DFT results

Task: estimate the DFT-PBEsol result for CdSeTe2Zn2 [P2, monoclinic] (remark: without LO-TO splitting).
Answer: highest optical phonon frequency at Γ 203 cm-1

Q: What does DFT-PBEsol give for CdMgS2 [P3m1, trigonal] (-3% uniaxial strain along [1-100]) (remark: without LO-TO splitting)?
A: The highest optical phonon frequency at Γ is 334 cm-1.

Q: What does hybrid DFT (HSE06) give for L12 Cu3Pd [Pm-3m, cubic] (at 3 GPa) (remark: without LO-TO splitting)?
A: The highest optical phonon frequency at Γ is 238 cm-1.

Task: estimate the PET-MAD-S 1.6 (machine-learned potential) result for rock-salt NbC [Fm-3m] (+2.25% uniaxial strain along [111]) (remark: without LO-TO splitting).
Answer: highest optical phonon frequency at Γ 422 cm-1
In experiments on unstrained NbC (Fm-3m), the zone-centre TO phonon is 17 THz, or 567 cm⁻¹ (zone-centre optical mode, TO and LO not distinguished).

Task: estimate the r2SCAN+D3(BJ)-ATM result for KLaO2 [P63/mmc, hexagonal] (remark: without LO-TO splitting).
Answer: highest optical phonon frequency at Γ 446 cm-1

Task: estimate the DFT-PBEsol result for BaCaNi [P21/m] (remark: without LO-TO splitting).
Answer: highest optical phonon frequency at Γ 181 cm-1

Task: estimate the DFT (r2SCAN) result for InPdRhZn [F-43m, cubic] (on the lattice of CdRhPdZn) (remark: without LO-TO splitting).
Answer: highest optical phonon frequency at Γ 194 cm-1

Q: What does DFT-PBEsol give for FeKO6Sc2 [R-3, rhombohedral] (on the lattice of KLa2FeO6) (remark: without LO-TO splitting)?
A: The highest optical phonon frequency at Γ is 636 cm-1.